Crystal & Symmetry & Case & Method & Remark & Result \\
\hline
4H-carborundum & - & Fe_Si center, hexagonal Si site, spin moment 5 μB in charge state -1 and 4 μB in charge state -2 & HISS & such barriers missed their lab check, and real ones can be far lower & classical barrier for electron capture at charge state -1 (configuration-coordinate diagram) 0.15 eV; nonradiative electron capture barrier in the Marcus approximation, charge state -1 before capture 0.14 eV \\
transition state in the aqueous oxidation of the Si-Si bond of SiF-Si at a corner of a ten-atom cage cut from silicon and capped with H, as on a (111) face (a cluster model of silicon) by H2SO5 & - & 3 further explicit waters, etchant at 1 mol/L, its parts already together, one-step oxidation; at this point: 2 Si-O bonds form, Si-Si breaks, O-O breaks and 2 H transfers & ωB97M-V/SMD//B3LYP-D4 & - & Wiberg bond index of the Si–Si bond to the leaving group 0.79; IAO-derived charge of the silicon center 0.82 e; IAO charge on the leaving Si 0.18 e; Wiberg bond index of the forming Si–O bond 0.46 \\
amorphous Si2N2O terminated with 1.7 NH2, 3.4 OH and 3.4 NH per nm² & - & surface O atom (bonded to H and Si, and to In of the adsorbate; donating an H bond to N; 1.0 Å below the adsorbate-free surface's top heavy atom) beside intact adsorbed InMe3, surface concentration Γ = 0.85 nm⁻² & PBEsol ΔSCF on r²SCAN+rVV10 geometries & its lab check passed, but had no case like this; one small patch, and a learned potential made the glass; the surface is metastable, as it has a lower form & O 1s binding energy (referenced to the vacuum level of the adsorbate-free surface, calibrated to one measured line) 537.17 eV; O 1s core-level shift with respect to the substrate line 0.82 eV \\
short-circuited TiN(111)/Al0.67Sc0.33N(0001)/TiN(111) capacitor with a wurtzite film and Ti-terminated electrodes & - & 8 cation planes thick, ordered alloy with zigzag chains of the rarer cation, rock-salt TiN strained to fit the film, single domain, with 1/3 F added for each outermost cation at its top interface, polarized toward the top interface & r²SCAN+rVV10 & not checked against measurements; the electrode is strained by up to 5.6% & film-center-to-bulk ratio of out-of-plane polarization 103 % \\
Ba4Ti3O10 & #42 & - & DFT-LDA & the same calculation in r2SCAN+rVV10 missed its lab check; functionals disagree over twofold along one direction; the cell is polar, so this may be a frozen ferroelectric's response & static dielectric constant κ (at 0 K) 97.5 \\
baddeleyite-type hafnium dioxide & - & C_O-Mg_Hf associate, charge +1, spin 1/2, on the O site with 3 Hf at a mean 2.08 Å, about C1 symmetry, nucleus: Hf with 6 O at 2.03 to 2.23 Å and 1 C at 2.40 Å, 2.4 Å from the atom with the most spin & DD-PBE0 on HSE06 geometries & - & local spin population from Voronoi analysis 0.044 electrons \\
Ru(acac)2(CO)2(ads) → Ru(acac)2(CO)(ads) + CO(ads) on Si-precovered Ru(10-15) (5.9 Si/nm²) & - & 1.69 nm² cell, acac: acetylacetonate & rev-vdW-DF2 & - & length of the breaking Ru-C bond in the transition state 2.38 Å; magnitude of the imaginary frequency at the transition state in the rigid-slab approximation 32 cm⁻¹; net QTAIM charge on the adsorbate in the transition state -0.78 e; ΔE_ZPE‡ for the forward reaction -0.01 eV \\
H-covered Ge(110) with one adatom bound to each topmost Ge & - & etch step (*Ge)(*GeH)Ge(OH)2 + H2O(g) + H2O(g) → (*Ge)Ge(OH)3 + *GeH2 + H2O(g) (H2O breaking the Ge-Ge chain bond, with a second H2O as the proton's relay; once the site has reacted with 1 H2O), A_cell = 1.36 nm² & HSE06-D3(BJ)//r²SCAN+rVV10 & r2SCAN+rVV10 missed its lab check on barriers; a higher saddle may lie on the way; the saddle covers only a later part of the step; the saddle covers only part of the step & energy barrier for the back reaction from the adsorbed product complex 0.77 eV \\
cubic Y2O3 & Ia-3 & Ca on Y's site next to Ge on Y's site, charge +2, spin 1, on the Y site with 6 O at a mean 2.28 Å and the Y site with 6 O at a mean 2.28 Å, about C1 symmetry, nucleus: Ge with 4 O at 1.78 to 1.80 Å, part of the defect, 2.91 Å from the atom with the most spin & HSE06 hybrid DFT & the isotropic part lacks core polarization & ⁷³Ge principal hyperfine coupling constant of smallest magnitude 0.94 MHz; intermediate-magnitude principal value of the ⁷³Ge hyperfine tensor 1.01 MHz; principal component of A(⁷³Ge) with the largest absolute value 1.02 MHz \\
reaction of Si(OH)3-N(SiH3)2 (cluster model of silicon nitride) with H2O2 in water that cleaves the Si-N bond of the cluster while leaving the O-O bond of H2O2 intact & - & with 3 extra explicit water molecules and 1 M etchant, via an associative route & ωB97M-V/C-PCM//B3LYP-D4 & this method missed its lab check & ΔG(separated reactants → reactant complex) at 25 °C 14.9 kJ/mol; relative Gibbs energy of intermediate 1 (adduct, 25 °C, separated reactants = 0) 87.9 kJ/mol; Gibbs free energy of the second transition state (H transfer) relative to the separated reactants at 25 °C 106.3 kJ/mol; Gibbs energy ΔG of the 2nd intermediate (addition complex) relative to the infinitely separated reactants at 25 °C 45.5 kJ/mol; ΔG(separated reactants → Si-N cleavage TS3) at 25 °C 48.0 kJ/mol; relative Gibbs energy of the post-reaction complex (25 °C, separated reactants as zero) 11.6 kJ/mol \\
amorphous gallium zinc oxide with an atomic Ga:Zn ratio of 1:2 & - & Zn atom (bonded to 3 O and 1 H; to 4 O without the defect; 1.97 Å from the defect) at an O vacancy holding two H (charge 0; as two H on metals; the missing O was bonded to 1 Ga and 3 Zn; nearest metals Ga at 1.8 Å, Zn at 2.1 Å, Zn at 2.2 Å, Zn at 3.1 Å and Zn at 3.2 Å) & HSE06 on r²SCAN geometries & such values missed their lab check; a learned potential made the glass; includes a lasting rearrangement of the glass & ⁶⁷Zn quadrupolar coupling constant C_Q 40.9 MHz \\
amorphous In-Ga-Zn oxide (In:Ga:Zn = 1:4:1) & - & 10 O atoms (those within 4 Å of the defect) at interstitial H (charge -1; as H on metal; nearest metals Ga at 1.6 Å, Zn at 1.8 Å, Ga at 2.8 Å, Ga at 2.9 Å and In at 3.1 Å) & r2SCAN meta-GGA & not checked against measurements; a learned potential made the glass; usually not the lowest form at this charge; includes a lasting rearrangement of the glass; without the cell's charged background, about 0.2 eV higher per unit of positive charge & initial-state ⟨EB(defect) − EB(no defect)⟩ for the O 1s level of the same atoms -0.21 eV \\
amorphous gallium zinc oxide with an atomic Ga:Zn ratio of 1:1 & - & O atom (neighbours Ga at 1.85 Å (which has 4 O), Zn at 1.92 Å (4 O), Zn at 2.04 Å (5 O)), quenched sample no. 2, free of defects, convolved with a 1 eV broadening function, energies calibrated on the observed peak of ZnO & r²SCAN with half a core hole & such values missed their lab check; a learned potential made the glass & oxygen K-edge XAS onset (0.25 Mb cross-section threshold) 531.95 eV; O K-edge XAS centroid (528–548 eV) 538.83 eV; X-ray absorption peak energy Ep (O K edge, 1st of 2 peaks) 535.9 eV; absorption peak position E_peak at the O K edge (peak 2 of 2) 541.9 eV \\
ligand substitution reaction [Bi(C2H3N3)(H2O)7]³⁺ + C2H3N3 → [Bi(C2H3N3)2(H2O)6]³⁺ + H2O in water & - & ligand, in any protonation state: 1,2,4-triazole & r²SCAN-D4/SMD//B3LYP-D4 with no outer waters & the same calculation in ωB97M-V/SMD missed its lab check; the method's mean absolute error on like measurements is 10.1 log units & log₁₀ K_bind (25 °C) -0.2 \\
Cu solutes at the coherent Σ3 (112) twin, tilt axis [1-10], in bcc W & - & segregant areal density 1.36 nm^-2 & r2SCAN meta-GGA & this method missed its lab check & impurity segregation energy at its preferred segregation site, relative to its preferred site in bulk tungsten (negative if bound) -0.45 eV \\
molybdenum monophosphide (MoP) & #187 & In_P center & RPBE on r²SCAN geometries & not checked against measurements & dissolution energy of In with elemental bulk In and P as reference states 3.54 eV \\
N/Hf(0001) (single adatom) & - & - & RPBE & not checked against measurements; the program warned about an electronic state; the slab's magnetism may be an artefact & Ead, free-atom reference (negative for exothermic adsorption) -7.813 eV \\
beta-gallia & - & Sn_Ga-V_O associate, Ga site with 6 O at avg. 2.00 Å and O site with 4 Ga at avg. 2.01 Å, spin moment 1 μB for charge +2 and 0 μB for charge +1, metastable state at charges +2 and +1 & r2SCAN meta-GGA & one charge is never the lowest (negative U); the pair isn't bound at some charges; such energies were too low in their lab check & vertical emission energy for radiative capture of an electron by the defect in charge state +2 0.36 eV; E_abs for electron photoemission to the conduction band from q = +1 (vertical) 2.57 eV \\
aluminium phosphide (AlP) & #216 & brittle cleavage parallel to the (111) crystallographic plane & r2SCAN meta-GGA & this method missed its lab check; may depend on the slab's thickness; leaves out plastic flow and lattice trapping & mode I critical stress intensity factor from the Griffith criterion, minimized over crack-front directions 0.59 MPa m^0.5; ideally brittle (Griffith) mode I toughness, maximised over crack front orientation 0.60 MPa m^0.5 \\
decomposition of adsorbed SiH3Cl to adsorbed SiH2Cl and adsorbed H on silicon-terminated tetragonal WSi2(112) with 9.6 extra silicon atoms preadsorbed per square nanometer & - & slab cell with a surface area of 1.24 nm² & optB88-vdW//rev-vdW-DF2 & the same calculation in rev-vdW-DF2 missed its lab check on clean surfaces' barriers; the surface itself rearranges; the clean surface's value is doubtful & ETS(covered) − ETS(clean), both relative to the gas phase 0.03 eV \\
α-cristobalite SiO2(101) with 4.9 single silanols per nm² & - & In atom (bonded to 3 I, and to O of the surface) of intact adsorbed InI3, coverage 0.61 per nm² & r²SCAN on r²SCAN+rVV10 geometries & - & ground-state partial charge on In from Bader analysis 1.25 e; net Bader charge of the core-ionized indium atom, core-hole charge included 1.46 e; Bader electron gain ΔN of the adsorbate in response to core ionization (overestimates the transferred charge) 0.09 \\
amorphous indium zinc oxide with an atomic In:Zn ratio of 1:2 & - & O atom (bonded to 2 In and 2 Zn at 1.95 to 2.61 Å), sample 6, generated by quenching, no defect introduced & LAK on r²SCAN geometries & such values missed their lab check; a learned potential made the glass & C_Q(¹⁷O) 1.61 MHz \\
gas-phase ligand exchange Mo(CH2CHCH2)Cp(CO)2 + Al(CH3)3 → Mo(CH3)Cp(CO)2 + Al(CH2CHCH2)(CH3)2 & - & - & ωB97M-V//ωB97X-D3(BJ) & not checked against measurements & enthalpy change of the reaction at 298 K 151.2 kJ/mol; Gibbs free energy of the products relative to the reactants at 100 °C and 1 bar 141.8 kJ/mol; Gibbs free energy of the products relative to the reactants at 200 °C and 1 bar 138.5 kJ/mol; Gibbs free energy of the products relative to the reactants at 300 °C and 1 bar 135.0 kJ/mol; Gibbs free energy of the products relative to the reactants at 400 °C and 1 bar 131.3 kJ/mol \\
WSe2 & - & recoiling W atom, 2H polytype, bonded to 6 Se, 150-atom cell at 0 K, at r2SCAN+rVV10's lattice, kicked along [-1 0.5 0.5 0.29], 24° from pointing at a bonded neighbour, on a line that passes 1.0 Å from the Se atom 2.3 Å ahead, one trajectory after a recoil of 35.7 eV & RPBE on r²SCAN geometries & not checked against measurements & stored energy of the relaxed damage 13.89 eV \\